With r²SCAN, we obtain for Sr2Ir2Sn in C2/c a mean Bader basin volume (Sr) of 19.2 Å³, a mean Bader basin volume (Ir) of 29.5 Å³ and a mean Bader basin volume (Sn) of 26.5 Å³.
Calculations on ZrIr in Cmcm, #63 with r²SCAN yield a mean Bader basin volume (Zr) of 12.9 Å³ and a mean Bader basin volume (Ir) of 23.4 Å³.
With r2SCAN+rVV10, we obtain for ZnAs2F8 in C2/c a mean Bader basin volume (Zn) of 8.8 Å³, a mean Bader basin volume (As) of 13.8 Å³ and a mean Bader basin volume (F) of 13.9 Å³.
With r2SCAN+rVV10, we obtain for Rb4AuI2Br in P2/m, #10 a mean Bader basin volume (Rb) of 30.1 Å³, a mean Bader basin volume (Au) of 54.1 Å³, a mean Bader basin volume (I) of 62.8 Å³ and a mean Bader basin volume (Br) of 50.2 Å³.
With r2SCAN+rVV10, we obtain for C16H10Cu3N7S3 in P1, #1 a mean Bader basin volume (Cu) of 13.8 Å³, a mean Bader basin volume (C) of 10.5 Å³, a mean Bader basin volume (N) of 16.2 Å³, a mean Bader basin volume (H) of 6.3 Å³ and a mean Bader basin volume (S) of 24.0 Å³.
Calculations on K2HgSnSe4 in I-42m, #121 with r2SCAN+rVV10 yield a mean Bader basin volume (K) of 20.4 Å³, a mean Bader basin volume (Hg) of 25.0 Å³, a mean Bader basin volume (Sn) of 19.9 Å³ and a mean Bader basin volume (Se) of 34.6 Å³.
With r²SCAN, we obtain for Ca6Ag2In in Immm a mean Bader basin volume (Ca) of 19.6 Å³, a mean Bader basin volume (Ag) of 50.2 Å³ and a mean Bader basin volume (In) of 65.5 Å³.
Calculations on Mg2CuAu5 in Pbam, #55 with r²SCAN yield a mean Bader basin volume (Mg) of 5.5 Å³, a mean Bader basin volume (Cu) of 12.5 Å³ and a mean Bader basin volume (Au) of 21.8 Å³.
Calculations on LiTaTeO6 in R3 with r²SCAN yield a mean Bader basin volume (Li) of 3.0 Å³, a mean Bader basin volume (Ta) of 9.0 Å³, a mean Bader basin volume (Te) of 8.2 Å³ and a mean Bader basin volume (O) of 13.6 Å³.
With r2SCAN+rVV10, we obtain for CH4N8O4 in Pc, #7 a mean Bader basin volume (C) of 5.1 Å³, a mean Bader basin volume (H) of 2.1 Å³, a mean Bader basin volume (O) of 14.4 Å³ and a mean Bader basin volume (N) of 11.7 Å³.
Calculations on V2Ga in Cmcm, #63 with r²SCAN yield a mean Bader basin volume (V) of 12.2 Å³ and a mean Bader basin volume (Ga) of 16.7 Å³.
Calculations on UIBr6 in C2/m with r2SCAN+rVV10 yield a mean Bader basin volume (U) of 18.8 Å³, a mean Bader basin volume (I) of 46.5 Å³ and a mean Bader basin volume (Br) of 37.7 Å³.
Calculations on Na6HfO5 in I4mm with r²SCAN yield a mean Bader basin volume (Na) of 8.6 Å³, a mean Bader basin volume (Hf) of 11.5 Å³ and a mean Bader basin volume (O) of 18.9 Å³.
Calculations on C24H20N4 in I-42m with r2SCAN+rVV10 yield a mean Bader basin volume (C) of 10.0 Å³, a mean Bader basin volume (H) of 6.3 Å³ and a mean Bader basin volume (N) of 11.8 Å³.
With r²SCAN, we obtain for Ca3In2Ga4 in C2/m a mean Bader basin volume (Ca) of 15.1 Å³, a mean Bader basin volume (In) of 29.6 Å³ and a mean Bader basin volume (Ga) of 27.4 Å³.
With r²SCAN, we obtain for Mn8Co in I4/mmm, #139 a mean Bader basin volume (Mn) of 14.0 Å³ and a mean Bader basin volume (Co) of 14.6 Å³.
With r²SCAN, we obtain for Ag2ZnSiSe4 in I-4 a mean Bader basin volume (Ag) of 23.3 Å³, a mean Bader basin volume (Zn) of 14.7 Å³, a mean Bader basin volume (Si) of 8.8 Å³ and a mean Bader basin volume (Se) of 30.7 Å³.
Calculations on Hf2Pd9Sb in P4/mmm, #123 with r²SCAN yield a mean Bader basin volume (Hf) of 12.4 Å³, a mean Bader basin volume (Pd) of 16.5 Å³ and a mean Bader basin volume (Sb) of 17.9 Å³.
With r²SCAN, we obtain for Mn2CrSi in Fm-3m, #225 a mean Bader basin volume (Mn) of 12.3 Å³, a mean Bader basin volume (Cr) of 12.2 Å³ and a mean Bader basin volume (Si) of 17.4 Å³.
With r²SCAN, we obtain for RhPt6Au in C2/m a mean Bader basin volume (Rh) of 13.4 Å³, a mean Bader basin volume (Pt) of 15.7 Å³ and a mean Bader basin volume (Au) of 15.6 Å³.
Calculations on K2Hg2Br5 in C2/m, #12 with r2SCAN+rVV10 yield a mean Bader basin volume (K) of 22.4 Å³, a mean Bader basin volume (Hg) of 25.8 Å³ and a mean Bader basin volume (Br) of 38.6 Å³.
Calculations on CaIn4 in C2/m, #12 with r²SCAN yield a mean Bader basin volume (Ca) of 16.1 Å³ and a mean Bader basin volume (In) of 30.4 Å³.
With r²SCAN, we obtain for Rh2GeAs in Pmc2_1, #26 a mean Bader basin volume (Rh) of 15.9 Å³, a mean Bader basin volume (Ge) of 13.8 Å³ and a mean Bader basin volume (As) of 15.7 Å³.
Calculations on SrGa2Br6 in R3 with r2SCAN+rVV10 yield a mean Bader basin volume (Sr) of 20.3 Å³, a mean Bader basin volume (Ga) of 15.9 Å³ and a mean Bader basin volume (Br) of 40.7 Å³.